DFT results

## Ag2PO4 in Fddd
HSE06 results
theoretical band gap: 0.0 eV

## TlAgGa2Cl8 in R-3
HSE06 results
theoretical band gap: 4.8 eV